Computed values

We ran r²SCAN on O at the Σ7 (321)[-111] symmetric tilt grain boundary in fcc Rh (one solute atom per 0.81 nm²) (remark: not checked against measurements; the host has moments that may be an artifact) and found that its ΔE_seg,FS from interstitial bulk Rh, minimum-energy site on either fracture surface, negative if bound is -3.29 eV. We ran r²SCAN on hydrogen at the coincidence-lattice interface of rhodium (111) with the tantalum-terminated (0001) face of WC-type TaN (areal solute density 1/1.00 nm⁻², commensurate 16:13 surface cells, θ = 13.9°, ε(TaN) = 1.5%, 1.5%) (remark: not checked against measurements; an idealized interface, with no sites tried inside the TaN; the host has moments that may be an artifact; the conductor would break within itself first) and found that its fracture-surface segregation energy of an interstitial solute relative to bulk Rh, solute on the TaN side (negative if bound) is -1.77 eV. We ran r²SCAN on N at the coincidence boundary between Rh (111) and TiN (001) (areal solute density 1/1.00 nm⁻², commensurate 16:11 surface cells, θ = 4.3°, ε(TiN) = 2.4%, -0.8%) (remark: not checked against measurements; an idealized interface, with no sites tried inside the TiN; the host has moments that may be an artifact) and found that its fracture-surface segregation energy of an interstitial solute relative to bulk Rh, solute on the TiN side (negative if bound) is -0.76 eV. We ran r²SCAN on C at the coincidence interface of Rh(111) with N-terminated wurtzite AlN(000-1) (one solute atom per 0.75 nm², matched at 4:3 surface cells, rotated by 30°, AlN strained by -0.1% and -0.1%) (remark: not checked against measurements; an idealized interface, with no sites tried inside the AlN; includes a transfer of charge that parted faces wouldn't have) and found that its fracture-surface segregation energy of an interstitial solute relative to bulk Rh, solute on the AlN side (negative if bound) is -1.93 eV. We ran r²SCAN on H at the Rh(111)/bcc Ta(110) coincidence interface (one solute per 0.75 nm² of interface, lattice-matched at 6:5 surface cells with a 19.5° twist, mismatch strain of -0.4% and -2.4% taken up by Ta) (remark: not checked against measurements; an idealized interface, with no sites tried inside the Ta; the host has moments that may be an artifact; the conductor would break within itself first) and found that its free-surface segregation energy from an interstitial site in bulk Rh (negative if bound) (solute on the Ta fracture surface) is -1.35 eV. We ran r²SCAN on C at the Rh(111)/β-Si3N4(0001) coincidence interface (areal solute density 1/1.56 nm⁻², commensurate 25:3 surface cells, θ = 30°, ε(Si3N4) = 2%, 2%) (remark: not checked against measurements; an idealized interface, with no sites tried inside the Si3N4; the host has moments that may be an artifact) and found that its free-surface segregation energy from an interstitial site in bulk Rh (negative if bound), solute on the Rh fracture surface is -0.80 eV. When C at the coincidence interface of Rh(111) with Si-terminated 3C-SiC(111) (one solute atom per 0.75 nm², matched at 4:3 surface cells, rotated by 30°, SiC strained by 0.7% and 0.7%) is calculated with r²SCAN (remark: not checked against measurements; an idealized interface, with no sites tried inside the SiC; the conductor would break within itself first), the free-surface segregation energy from an interstitial site in bulk Rh (negative if bound), solute on the Rh fracture surface is -0.75 eV. We ran r²SCAN on C segregant at the O-terminated Rh(111)/SiO2(0001) coincidence interface (SiO2 as α-quartz) (areal solute density 1/0.81 nm⁻², commensurate 13:4 surface cells, θ = 13.9°, ε(SiO2) = -1.5%, -1.5%) (remark: not checked against measurements; an idealized interface, with no sites tried inside the SiO2; the host has moments that may be an artifact; the fracture surfaces are metastable; the bare oxygen-rich face may have a lower form) and found that its free-surface segregation energy from an interstitial site in bulk Rh (negative if bound), solute on the Rh fracture surface is -1.35 eV.